{"compound": "orthorhombic intermetallic WAl2", "space_group": "Cmcm", "method": "RPA@r2SCAN", "formation energy per atom [eV per atom]": -0.12}
{"compound": "tetragonal intermetallic LaIrGa5", "space_group": "P4/mmm", "method": "MACE-MPA-0 (machine-learned potential)", "formation energy per atom [eV per atom]": -0.57}
{"compound": "rhombohedral lanthanum molybdenum sulfide (La6MoS12)", "space_group": "R-3", "method": "HSE06 hybrid DFT", "formation energy per atom [eV per atom]": -1.90}
{"compound": "Ga5PSb4", "space_group": "I-4", "method": "DFT-LDA", "formation energy per atom [eV per atom]": -0.18}